Computed values

DFT-PBEsol predicts that Sc-doped m-Hf0.5Zr0.5O2 (P21/c), 6.25 cat% Sc, with 1.56% compensating O vacancies (fully relaxed, single Hf15Zr15Sc2O63 SQS) (remark: not checked against measurements) has an energy relative to the polar Pca21 phase of -55.3 meV per formula unit.
rev-vdW-DF2 gives Cl2 adsorbed on a bare CoSi2(111) slab with a Si-Co-Si surface trilayer (coverage 0.91 per nm², reacted: split into 2 × Cl (on Co and Si), 1 Cl-Cl bond opened) a shortest bond from adsorbate Cl to surface Si of 2.18 Å.
PBE0-D3(BJ)/SMD//B3LYP-D4 predicts that the aqueous cleavage of the B-N bond of B(OH)2-NHSiH3 (a cluster model of SiBN) by HF (3 further explicit waters, etchant at 1 mol/L, an alternative to the lowest path found, associative path) (remark: this method missed its lab check) has a Gibbs energy barrier at 25 °C (largest rise from the reactants or any minimum reached first) of 75.2 kJ/mol.
r2SCAN on r2SCAN+rVV10 geometries gives a surface Al atom (bonded to 3 O, and to O of the adsorbate; 0.3 Å above the adsorbate-free surface's top heavy atom) beside intact adsorbed H2O2 on bare α-Al2O3(0001) (coverage 0.73 per nm²) a Bader charge of Al (ground state) of 2.47 e and a Bader charge of Al (with the core hole, counting its charge) of 2.96 e.
DFT-r2SCAN gives Zn on Al's site in wurtzite AlN [P63mc] (charge -1) (remark: such values missed their lab check) an initial-state N 1s binding-energy shift from the perfect crystal (mean over 3 atoms 2.0 Å from the defect's centre, the lower in value of 2 sorts there) of -0.93 eV, an initial-state N 1s binding-energy shift from the perfect crystal (one atom 2.0 Å from the defect's centre, the higher in value of 2 sorts there) of -0.84 eV and an initial-state N 1s binding-energy shift from the perfect crystal (one atom 3.1 Å from the defect's centre) of -0.48 eV.
scalar-relativistic Hartree-Fock gives an isolated system of one neutral oxygen atom and one neutral thallium atom (most stable electronic state found, E = 0 for the dissociated atoms) (remark: not checked against measurements; lacks spin-orbit coupling, which matters here) an interaction energy (0.8 Å apart) of 199.2 eV, an interaction energy (0.9 Å apart) of 123.4 eV, an interaction energy (1 Å apart) of 77.47 eV, an interaction energy (1.1 Å apart) of 48.47 eV, an interaction energy (1.2 Å apart) of 29.66 eV and an interaction energy (1.3 Å apart) of 17.66 eV.
HSE06 on r2SCAN geometries predicts that an O atom (neighbours Ga at 1.84 Å (which has 3 O), Zn at 1.93 Å (4 O), In at 2.10 Å (6 O); 3.04 Å from the defect) at an O vacancy (charge +1; the missing O was bonded to 2 Ga and 1 Zn; nearest metals Ga at 1.6 Å, Zn at 1.7 Å, Ga at 2.1 Å, Zn at 3.6 Å and Zn at 3.6 Å) in amorphous InGaZnO4 (cooled at 3 K/ps) (remark: not checked against measurements; a learned potential made the glass; this form is never the stable one in HSE06) has an isotropic ¹⁷O hyperfine coupling of -39.8 MHz, a principal ¹⁷O hyperfine value (smallest in size) of -28.6 MHz, a principal ¹⁷O hyperfine value (middle in size) of -29.1 MHz and a principal ¹⁷O hyperfine value (largest in size) of -61.7 MHz.
DFT-r2SCAN predicts that a Zn atom (bonded to 4 O; 3.25 Å from the defect) at an O vacancy holding one H (charge -1; as H on metal; the missing O was bonded to 2 In, 1 Ga and 1 Zn; nearest metals In at 2.1 Å, Zn at 2.1 Å, Ga at 2.1 Å, In at 2.2 Å and Zn at 3.3 Å) in amorphous 2:1:3 indium-gallium-zinc oxide (remark: not checked against measurements; a learned potential made the glass; metals trap two of the electrons, and in HSE06 such forms are almost never as stable as charge +1; includes a lasting rearrangement of the glass; without the cell's charged background, about 0.2 eV higher per unit of positive charge; with the core hole its sign may differ) has an initial-state Zn 1s binding-energy shift (relative to its element's mean in the defect-free film) of 0.35 eV and an initial-state Zn 1s binding-energy shift (relative to the same atom without the defect) of 0.24 eV.
DFT-PBEsol gives Al_N in the TiN(001)/a-HfO2/TiN(001) stack with 5.2 excess O per nm² (d = 0.7 Å from the electrode's outermost plane, interface 1, 1 Hf + 5 Ti coordination, 8.6×10¹³ cm^-2) (remark: one site in one model; the defect moves or rebonds away from this site; includes another atom's leaving its site; includes a wider rearrangement of the stack; only its sign was checked against measurements) a shift of the electron barrier (positive if the effective work function rises) of -0.52 eV.
DFT-r2SCAN gives an O atom (of a hydroxyl; neighbours Zn at 2.00 Å (which has 4 O), Zn at 2.17 Å (4 O), In at 2.33 Å (4 O); H at 0.977 Å; 0.98 Å from the defect) at interstitial H (charge -1; as a hydroxyl; nearest metals Zn at 2.4 Å, Zn at 2.5 Å, Zn at 2.6 Å, Zn at 2.6 Å and Zn at 2.7 Å) in amorphous In-Zn oxide (In:Zn = 1:3) (remark: such values missed their lab check; a learned potential made the glass; it may ionize in a larger cell; metals trap two of the electrons, and in HSE06 such forms are almost never as stable as charge +1) a quadrupole coupling C_Q of ¹⁷O of -5.69 MHz and a field-gradient asymmetry η of 0.41.
r2SCAN-D4//ωB97X-D3(BJ) gives the SiHCl2 + CH3Cl abstraction channel of the gas-phase SiHCl3 + CH3 reaction (remark: the same calculation in ωB97M-V missed its lab check on activation energies) an activation enthalpy at 298 K (from separated reactants, doublet path) of 118.6 kJ/mol.
rev-vdW-DF2 predicts that the cyclo-CCCH2CH2CH(O)CH adsorption structure on Ru(0001) has a net Bader charge on the adsorbate of -1.16 e, a work function change on adsorption (one adsorbate per 1.02 nm²) of -0.96 eV and a highest harmonic wavenumber of the adsorbate of 3034 cm-1.
ωB97X-D3(BJ) gives the insertion reaction SnCl4 + SiF2 → Sn(SiClF2)Cl3 in the gas phase a reaction entropy at 298 K and 1 bar of -150.0 J/(mol K) and a zero-point contribution to the reaction enthalpy of 7.6 kJ/mol.
r2SCAN-D4//ωB97X-D3(BJ) gives the gas-phase reaction RuO4 + SiH(OSiH3)3 → RuH(O)3(OSi(OSiH3)3) (second reactant: a molecular model of a hydride; surface modeled: silica) (remark: not checked against measurements) an activation enthalpy at 298 K (from separated reactants, singlet path) of 108.5 kJ/mol.
RPBE on r2SCAN+rVV10 geometries gives Ru adatom on free-standing 1H-MoSe2 monolayer with a Mo monovacancy (remark: the same calculation in r2SCAN+rVV10 missed its lab check) a binding energy (at its deepest site, against the free atom, positive if bound) of 9.48 eV and an energy relative to an adatom on the pristine sheet (at its deepest site) of -7.58 eV.
ωB97X-D3(BJ) predicts that gaseous WClBr4 (name: tetrabromochlorotungsten) has a lowest Hirshfeld spin population on one Br atom of 0.04 and a highest Hirshfeld spin population on one Br atom of 0.07.
transition-state theory on PBEsol with r2SCAN+rVV10's prefactor predicts that a lone Cu ad-atom on Pt(111) (remark: the same calculation in r2SCAN+rVV10 missed its lab check on barriers) has a rate per path of hopping in the easiest direction (25 °C) of 1.4e+09 s⁻¹, a rate per path of hopping in the easiest direction (100 °C) of 6.2e+09 s⁻¹, a rate per path of hopping in the easiest direction (250 °C) of 3.5e+10 s⁻¹ and a rate per path of hopping in the easiest direction (400 °C) of 9.1e+10 s⁻¹.
r2SCAN+rVV10 predicts that the reaction Si-N + HCl → Si-Cl + H-N of one molecule with one Si-N bond in a-Si3N4 (attack on the Si of one SiN4 unit, at a 1.66 Å bond selected for a low-lying product, leaving N shared by 3 Si at 113° and 121° to that bond) (remark: this method missed its lab check on reaction energies; a learned potential made the glass; other bonds change too; the molecule splits at another bond first; the attacked bond doesn't fully break) has a reaction energy (from the free gas and the empty glass, negative if favourable) of -0.13 eV.
transition-state theory on HSE06-D3(BJ)//r2SCAN+rVV10 predicts that the reaction Ge-H* + Sn(NMe2)4 → Ge-Sn(NMe2)3* + HNMe2 (ligand exchange on a hydrogen-ended surface) on H-covered Ge(100)-(2×1) at 1 ML (one H per dimer atom) (1.28 nm² slab cell) (remark: not checked against measurements) has a log10 of the rate constant of crossing the barrier in s⁻¹ (from the adsorbed state, 100 °C) of 9.8, a log10 of the rate constant of crossing the barrier in s⁻¹ (from the adsorbed state, 200 °C) of 10.4, a log10 of the rate constant of crossing the barrier in s⁻¹ (from the adsorbed state, 300 °C) of 10.8 and a log10 of the rate constant of crossing the barrier in s⁻¹ (from the adsorbed state, 400 °C) of 11.0.
rev-vdW-DF2 predicts that SiH2F(ads) on Si-terminated TiSi2(111), C54 phase has a net Bader charge on the adsorbate of -0.30 e, a work function change on adsorption (one adsorbate per 1.36 nm²) of 0.07 eV and a highest harmonic wavenumber of the adsorbate of 2157 cm-1.
r2SCAN-D4/SMD//B3LYP-D4 gives the aqueous reaction C8H24O4Si4 (SMILES C[Si]1(C)O[Si](C)(C)O[Si](C)(C)O[Si](C)(C)O1) + H2O → Si(OH)(CH3)2(OSi(CH3)2(OSi(CH3)2(OSi(OH)(CH3)2))) (un-ionized molecules at 1 M in pure water, without explicit solvation) (remark: checked against only a few measurements) a Gibbs energy of reaction at 25 °C of 27.6 kJ/mol.
DFT-PBEsol gives the Cu vacancy on Al-terminated C2/m CuAl(110) (lowest-energy termination of the ideal cut, indices refer to the β = 125° cell) (remark: not checked against measurements; its lowest form is Al vacancy plus Al on Cu's site; a lower form of the defect may exist; may depend on the cell's size; this ideal face wouldn't be stable in equilibrium) an effective formation energy (against the bulk, stoichiometric crystal at 300 °C) of -0.20 eV.
a collision-limit estimate on CCSD(T)//PBE0-D3(BJ) gives the gas-phase reaction YCl2(OEt) → YCl2 + OEt (remark: not checked against measurements) a log10 of an upper bound on the high-pressure rate constant in s⁻¹ (200 °C) of -36.2, a log10 of an upper bound on the high-pressure rate constant in s⁻¹ (300 °C) of -26.6 and a log10 of an upper bound on the high-pressure rate constant in s⁻¹ (400 °C) of -19.8.
DFT-HSE06 predicts that Ir replacing Al in CuAu-ordered Ga0.5Al0.5As [P-4m2, No. 115] (ordered alloy, chemical potentials referenced to the elemental phases) (remark: a lower state may be missing; a hybrid suits this metal reservoir poorly; not checked against measurements) has a formation energy with Fermi level in mid gap of 2.79 eV, a most stable charge with Fermi level in mid gap of 0.00 e, a formation energy with Fermi level at valence band top (charge +1) of 2.13 eV and a formation energy with Fermi level at valence band top (charge 0) of 2.79 eV.